Calculations on a free-standing (011) film of 8 cation layers cut from polar orthorhombic (Pca21) ZrO2 (polar axis c, with 3 × (O replaced by 2 F) on each face per 38 Å² cell) with r2SCAN+rVV10 (remark: not checked against measurements) yield a spacing between cation layers 1 and 2 (counted from the polarization's positive face) of 1.596 Å.